{"formula": "Pd₂GeSi", "sg": "Pmn2₁, no. 31", "case": "-1% biaxial strain in the (010) plane", "xc": "PET-OMAD-S (machine-learned potential)", "cell volume per atom [Å³/atom]": 15.0}
{"formula": "PbSrTi2O6", "sg": "I-42m", "xc": "revPBE", "remark": "doubtful: it includes the strain energy of another functional's geometry", "formation energy from the elements [eV/atom]": -2.68}
{"formula": "TiTaGeSi3", "sg": "C2", "xc": "PBE+SOC", "electronic density of states near the Fermi level (within about 0.2 eV) [states/eV per atom]": 0.259}
{"formula": "NaInBr4", "sg": "P3m1", "case": "-1.5% uniaxial strain along [11-20]", "xc": "r²SCAN+D4", "remark": "without LO-TO splitting", "maximum zone-center phonon frequency (no LO-TO splitting) [1/cm]": 186}
{"formula": "YMoSe₃", "sg": "P3m1, no. 156", "xc": "PBE+D3(BJ)", "magnetic moment per atom [μ_B/atom]": 0.24}
{"formula": "Ca₄Te₃Se", "sg": "Pm3̄m, no. 221", "xc": "PBEsol", "C44 [GPa]": 19.99, "Hill-averaged Poisson ratio": 0.239, "longitudinal wave speed cL in a polycrystal [km s⁻¹]": 4.266, "shear sound speed (polycrystalline) [km s⁻¹]": 2.499, "elastic-constant Debye temperature TD [K]": 265.9}
{"formula": "zircon-type BNbO₄", "case": "+3% shear strain between [110] and [001]", "xc": "PBEsol", "hole eff. mass (directional harmonic avg.) [m_e]": 1.889}
{"formula": "NiAgCu₂", "sg": "R3m, no. 160", "xc": "MACE-MPA-0 (machine-learned potential)", "lowest ω_opt(Γ) (< 0 if imaginary) [1/cm]": 62.15}
{"formula": "GeSi₅N₈", "sg": "Pm, no. 6", "case": "+3% biaxial strain in the (010) plane", "xc": "PBEsol", "cell volume per atom [Å³/atom]": 11.3}
{"formula": "PbMg₃Se₂Te₂", "sg": "Pm, no. 6", "xc": "HSE06@PBE", "theoretical Eg^dir [eV]": 2.353}
{"formula": "AlBNAs", "sg": "P6̄m2, no. 187", "case": "+0.5% biaxial strain in the (0001) plane", "xc": "PBE+D3(BJ)", "ΔE vs. the undeformed cell [meV/atom]": 1.235, "average of the two in-plane principal stresses (tension taken as positive) [GPa]": 2.643}
{"formula": "Cs2Ni3MnF12", "sg": "R-3m", "xc": "r2SCAN", "maximum spin magnetic moment on a single atom [μ_B]": 2.980}
{"formula": "AlBNP", "sg": "P6̄m2, no. 187", "xc": "PET-MAD-S 1.6+D3(BJ) (machine-learned potential)", "B0 [GPa]": 82}
{"formula": "Mg2NCl", "sg": "R-3m", "case": "+3% shear strain between [11-20] and [1-100]", "xc": "LDA", "remark": "doubtful", "hole eff. mass (directional harmonic avg.) [m_e]": 0.661}
{"formula": "Zr3VN", "sg": "Cmcm", "xc": "PBEsol", "magnetic moment per atom [μ_B/atom]": 0.44}
{"formula": "WMoGeSi₃", "sg": "Amm2, no. 38", "case": "+0.5% biaxial strain in the (100) plane", "xc": "PBEsol", "distance from silicon to the furthest atom in its first coordination sphere [angstrom]": 2.717, "perpendicular strain ε⊥ along the (100) normal [%]": -0.175}